r2SCAN meta-GGA gives a Si dangling bond (backed by two Si and one Ge, a centre of the Pb family) with added OH near the interface of SiO2 on Si0.5Ge0.5(001) pseudomorphic to Si (0.9 angstroms inside the Si0.5Ge0.5 from interface 1) (remark: one site in one model; this method missed its lab check) a relaxed O-H bond length, charge 0 of 0.962 Å, an O-H stretch harmonic vibrational frequency in the 0 charge state of 3808 1/cm, an anharmonic O-H stretch vibration wavenumber, q = 0 of 3636 1/cm, a harmonic O–D stretching frequency, charge state 0 of 2772 1/cm and an anharmonic O-deuterium stretching vibrational frequency in the 0 charge state of 2681 1/cm.

r2SCAN meta-GGA predicts that a Si dangling bond (backed by three C) with added OH near the interface of SiO2 on the polar faces of 4H-SiC (model 3) (0.7 Å into the 4H-SiC from interface 1, the Si face, (0001), of 4H-SiC against SiO2) (remark: one site in one model; its depth differs with its charge; this method missed its lab check) has a relaxed O-H bond length, charge 0 of 0.963 Å, an O-H stretch harmonic vibrational frequency in the 0 charge state of 3806 1/cm, an anharmonic O-H stretch vibration wavenumber, q = 0 of 3638 1/cm, a harmonic O–D stretching frequency, charge state 0 of 2770 1/cm and an anharmonic O-deuterium stretching vibrational frequency in the 0 charge state of 2681 1/cm.

r2SCAN meta-GGA gives Al_Ga + H near the interface of amorphous Al2O3 on amorphous InGaZnO4 (within non-crystalline InGaZnO4, 2.6 Å from interface no. 2) (remark: one site in one model; this method missed its lab check) a relaxed O-H bond length, charge +1 of 0.969 Å, an O-H stretch harmonic vibrational frequency in the +1 charge state of 3688 1/cm, an anharmonic O-H stretch vibration wavenumber, q = +1 of 3504 1/cm, a harmonic O–D stretching frequency, charge state +1 of 2685 1/cm and an anharmonic O-deuterium stretching vibrational frequency in the +1 charge state of 2587 1/cm.